## a 6-atom Ni cluster on monolayer MoTe2, lowest form found, unreacted with the surface
rev-vdW-DF2 results
remark: the same calculation in r2SCAN+rVV10 missed its lab check; an atom lies within the surface; rests on an intact structure that is metastable against reacting with the surface; the program warned about an electronic state
mean adsorption energy per atom relative to free atoms (positive = exothermic): 3.45 eV

## supported Sn3 cluster on low-cristobalite SiO2(101) covered with OSiMe3 at 2.4 groups/nm² and OH at 2.4 groups/nm², putative global minimum, unreacted with the surface
r2SCAN+rVV10 results
remark: this method missed its lab check; may include a change of the surface itself; an atom lies within the surface
mean adsorption energy per atom relative to free atoms (positive = exothermic): 2.00 eV